According to r2SCAN meta-GGA, GdCrO3 (001) [Pnma, orthorhombic] (10.5 Å film) (remark: not the ground state) has an electron affinity (EA) of 3.1 eV. At the HSEsol level, a (001) surface slab of NaP (about 10 Å thick, with Li for the outermost Na) shows an electron affinity (EA) of 2.0 eV.